Simulation summary

* Th<sub>4</sub>N<sub>2</sub>As<sub>2</sub>SO (C222): PBEsol photon energy at which the absorption coefficient reaches 10 μm⁻¹ 1.143 eV, reflectance at 589 nm 40.01 %, RI at 589 nm 4.215, Im(ñ) at 589 nm 0.953, RI at 193 nm 1.498, Im(ñ) at 193 nm 1.781
* RbAlSe<sub>2</sub>O<sub>8</sub> (P-3m1), at a pressure of 8 GPa: PBEsol photon energy at which the absorption coefficient reaches 10 μm⁻¹ 4.617 eV, reflectance at 589 nm 8.978 %, RI at 589 nm 1.856, Im(ñ) at 589 nm 0.000, RI at 193 nm 1.860, Im(ñ) at 193 nm 0.425
* CaGe<sub>2</sub>O<sub>5</sub> (P-1): r2SCAN0 photon energy at which the absorption coefficient reaches 10 μm⁻¹ 6.870 eV, reflectance at 589 nm 7.580 %, RI at 589 nm 1.760, Im(ñ) at 589 nm 0.000, RI at 193 nm 2.043, Im(ñ) at 193 nm 0.057
* AuCl<sub>3</sub> (P2<sub>1</sub>/c), sheared by +3% between the [001] and [010] axes: HSE06+D3(BJ) photon energy at which the absorption coefficient reaches 10 μm⁻¹ 2.812 eV, reflectance at 589 nm 16.81 %, RI at 589 nm 2.390, Im(ñ) at 589 nm 0.000, RI at 193 nm 0.923, Im(ñ) at 193 nm 0.226
* Pb<sub>3</sub>CdS<sub>4</sub> (P-43m): TASK photon energy at which the absorption coefficient reaches 10 μm⁻¹ 3.202 eV, reflectance at 589 nm 17.60 %, RI at 589 nm 2.446, Im(ñ) at 589 nm 0.000, RI at 193 nm 1.557, Im(ñ) at 193 nm 2.227
* LaSeH (P-6m2), on the lattice of LuSeH: r2SCAN photon energy at which the absorption coefficient reaches 10 μm⁻¹ 3.466 eV, reflectance at 589 nm 26.16 %, RI at 589 nm 3.094, Im(ñ) at 589 nm 0.000, RI at 193 nm 1.939, Im(ñ) at 193 nm 2.116
* AlBiSe (Pnma), on the lattice of AlBiTe: mBEEF photon energy at which the absorption coefficient reaches 10 μm⁻¹ 1.875 eV, reflectance at 589 nm 32.27 %, RI at 589 nm 3.497, RI at 193 nm 1.405, Im(ñ) at 193 nm 1.786
* HgN<sub>4</sub>H<sub>8</sub>Cl<sub>2</sub> (C2/m), same cell size and shape as ZnN<sub>4</sub>H<sub>8</sub>Cl<sub>2</sub>: r2SCAN photon energy at which the absorption coefficient reaches 10 μm⁻¹ 5.051 eV, reflectance at 589 nm 9.913 %, RI at 589 nm 1.919, Im(ñ) at 589 nm 0.000, RI at 193 nm 2.322, Im(ñ) at 193 nm 0.725
* H<sub>4</sub>MnO<sub>2</sub>F<sub>2</sub> (C2/m): rev-vdW-DF2 photon energy at which the absorption coefficient reaches 10 μm⁻¹ 5.676 eV, reflectance at 589 nm 5.188 %, RI at 589 nm 1.590, Im(ñ) at 589 nm 0.001, RI at 193 nm 1.765, Im(ñ) at 193 nm 0.190
* montroydite (HgO), -2.4% uniaxial deformation along [010]: r2SCAN+D3(BJ) photon energy at which the absorption coefficient reaches 10 μm⁻¹ 2.803 eV, reflectance at 589 nm 21.43 %, RI at 589 nm 2.696, Im(ñ) at 589 nm 0.254, RI at 193 nm 1.844, Im(ñ) at 193 nm 1.131; vs lab value: unstrained HgO (yellow, Pnma): refractive index = 2.37
* ordered Tl<sub>2</sub>Cd<sub>0.5</sub>Hg<sub>0.5</sub>SiS<sub>4</sub> (P-42m): PBEsol photon energy at which the absorption coefficient reaches 10 μm⁻¹ 2.108 eV, reflectance at 589 nm 32.92 %, RI at 589 nm 3.627, RI at 193 nm 1.689, Im(ñ) at 193 nm 2.089
* MgSnSSe (P6<sub>3</sub>mc), same cell size and shape as CdSnSSe: HSE06 photon energy at which the absorption coefficient reaches 10 μm⁻¹ 2.728 eV, reflectance at 589 nm 23.25 %, RI at 589 nm 2.863, Im(ñ) at 589 nm 0.000, RI at 193 nm 2.033, Im(ñ) at 193 nm 1.534
* ordered Si<sub>1.5</sub>Ge<sub>0.5</sub>C<sub>3</sub> (Cm), +2.4% uniaxial deformation along [100]: r2SCAN photon energy at which the absorption coefficient reaches 10 μm⁻¹ 3.791 eV, reflectance at 589 nm 23.73 %, RI at 589 nm 2.900, Im(ñ) at 589 nm 0.023, RI at 193 nm 3.720, Im(ñ) at 193 nm 1.718
* AgH<sub>4</sub>WNSe<sub>4</sub> (I-4), same cell size and shape as AgH<sub>4</sub>WNS<sub>4</sub>: DD-RSH-CAM photon energy at which the absorption coefficient reaches 10 μm⁻¹ 2.325 eV, reflectance at 589 nm 30.66 %, RI at 589 nm 3.482, Im(ñ) at 589 nm 0.007, RI at 193 nm 1.825, Im(ñ) at 193 nm 1.401
* MgC<sub>2</sub> (P4<sub>2</sub>/mnm), (001) plane strained biaxially by +1.6%: r2SCAN photon energy at which the absorption coefficient reaches 10 μm⁻¹ 4.949 eV, reflectance at 589 nm 13.19 %, RI at 589 nm 2.140, Im(ñ) at 589 nm 0.000, RI at 193 nm 2.857, Im(ñ) at 193 nm 1.904
* In<sub>2</sub>TiF<sub>6</sub> (C2/m): RS-DDH photon energy at which the absorption coefficient reaches 10 μm⁻¹ 3.051 eV, reflectance at 589 nm 12.14 %, RI at 589 nm 2.069, Im(ñ) at 589 nm 0.000, RI at 193 nm 1.791, Im(ñ) at 193 nm 0.795
* Ba<sub>3</sub>Lu<sub>2</sub>S<sub>6</sub> (I4/mmm): PBEsol photon energy at which the absorption coefficient reaches 10 μm⁻¹ 2.893 eV, reflectance at 589 nm 22.75 %, RI at 589 nm 2.821, Im(ñ) at 589 nm 0.086, RI at 193 nm 2.088, Im(ñ) at 193 nm 1.531
* CaReF<sub>6</sub> (R-3): HSE06 photon energy at which the absorption coefficient reaches 10 μm⁻¹ 8.140 eV, reflectance at 589 nm 3.120 %, RI at 589 nm 1.429, Im(ñ) at 589 nm 0.000, RI at 193 nm 1.546, Im(ñ) at 193 nm 0.019
* Rb<sub>2</sub>Ag<sub>2</sub>ZrSe<sub>4</sub> (C222), at a pressure of 2 GPa: TASK photon energy at which the absorption coefficient reaches 10 μm⁻¹ 3.386 eV, reflectance at 589 nm 15.81 %, RI at 589 nm 2.320, Im(ñ) at 589 nm 0.000, RI at 193 nm 1.853, Im(ñ) at 193 nm 0.686
* CaHF (P4/nmm): r2SCAN photon energy at which the absorption coefficient reaches 10 μm⁻¹ 4.693 eV, reflectance at 589 nm 6.954 %, RI at 589 nm 1.716, Im(ñ) at 589 nm 0.000, RI at 193 nm 1.849, Im(ñ) at 193 nm 0.719
* MnGa<sub>2</sub>Se<sub>4</sub> (I-4), -0.5% uniaxial deformation along [001]: HSE06 photon energy at which the absorption coefficient reaches 10 μm⁻¹ 3.627 eV, reflectance at 589 nm 19.50 %, RI at 589 nm 2.582, Im(ñ) at 589 nm 0.000, RI at 193 nm 2.438, Im(ñ) at 193 nm 1.763
* Li8SnGeO8 (Amm2): DD-RSH-CAM photon energy at which the absorption coefficient reaches 10 μm⁻¹ 7.436 eV, reflectance at 589 nm 5.282 %, RI at 589 nm 1.597, Im(ñ) at 589 nm 0.000, RI at 193 nm 1.777, Im(ñ) at 193 nm 0.000
* Cs<sub>2</sub>GaH<sub>4</sub>F (P4/mmm): HSE06 photon energy at which the absorption coefficient reaches 10 μm⁻¹ 4.737 eV, reflectance at 589 nm 6.866 %, RI at 589 nm 1.710, Im(ñ) at 589 nm 0.000, RI at 193 nm 1.770, Im(ñ) at 193 nm 0.589
* Na<sub>2</sub>CdBr<sub>4</sub> (Cmmm): r2SCAN photon energy at which the absorption coefficient reaches 10 μm⁻¹ 4.673 eV, reflectance at 589 nm 8.974 %, RI at 589 nm 1.855, Im(ñ) at 589 nm 0.000, RI at 193 nm 2.344, Im(ñ) at 193 nm 0.451
* Sr<sub>2</sub>SnO<sub>4</sub> (P4<sub>2</sub>/ncm), -1% uniaxial deformation along [001]: PBEsol photon energy at which the absorption coefficient reaches 10 μm⁻¹ 4.041 eV, reflectance at 589 nm 12.55 %, RI at 589 nm 2.098, Im(ñ) at 589 nm 0.000, RI at 193 nm 2.307, Im(ñ) at 193 nm 0.914
* double perovskite Sr2AlTaO6 (Fm-3m), -2% uniaxial strain along [110]: HSE06 photon energy at which the absorption coefficient reaches 10 μm⁻¹ 5.528 eV, reflectance at 589 nm 11.63 %, RI at 589 nm 2.035, Im(ñ) at 589 nm 0.000, RI at 193 nm 2.508, Im(ñ) at 193 nm 1.567
* B<sub>4</sub>BiAsSb<sub>2</sub> (Amm2), (001) plane strained biaxially by +0.8%: LAK photon energy at which the absorption coefficient reaches 10 μm⁻¹ 2.881 eV, reflectance at 589 nm 31.79 %, RI at 589 nm 3.584, Im(ñ) at 589 nm 0.065, RI at 193 nm 2.150, Im(ñ) at 193 nm 3.092
* cubic CaTiO<sub>3</sub>: r2SCAN photon energy at which the absorption coefficient reaches 10 μm⁻¹ 3.190 eV, reflectance at 589 nm 18.48 %, RI at 589 nm 2.508, Im(ñ) at 589 nm 0.000, RI at 193 nm 1.913, Im(ñ) at 193 nm 1.024; vs lab value: CaTiO3 (perovskite, Pnma): refractive index = 2.4 (at 589 nm, mean index, synthetic)
* AgInOS (P2<sub>1</sub>/c), same cell size and shape as AgGaOS: GAM photon energy at which the absorption coefficient reaches 10 μm⁻¹ 2.974 eV, reflectance at 589 nm 19.21 %, RI at 589 nm 2.526, Im(ñ) at 589 nm 0.271, RI at 193 nm 1.877, Im(ñ) at 193 nm 1.331
* ordered Cs<sub>0.25</sub>Li<sub>0.75</sub>TaO<sub>3</sub> (Im-3): r2SCAN photon energy at which the absorption coefficient reaches 10 μm⁻¹ 3.448 eV, reflectance at 589 nm 17.29 %, RI at 589 nm 2.424, Im(ñ) at 589 nm 0.000, RI at 193 nm 1.913, Im(ñ) at 193 nm 1.651
* Ca4HfPtO8 (P2/m), -4.5% biaxial strain in the (010) plane, other dimensions held: HSE06 photon energy at which the absorption coefficient reaches 10 μm⁻¹ 4.956 eV, reflectance at 589 nm 12.21 %, RI at 589 nm 2.075, Im(ñ) at 589 nm 0.000, RI at 193 nm 2.409, Im(ñ) at 193 nm 0.940
* LiAlTiSe<sub>4</sub> (I-4): CAM-B3LYP photon energy at which the absorption coefficient reaches 10 μm⁻¹ 5.678 eV, reflectance at 589 nm 12.64 %, RI at 589 nm 2.103, Im(ñ) at 589 nm 0.000, RI at 193 nm 2.882, Im(ñ) at 193 nm 0.867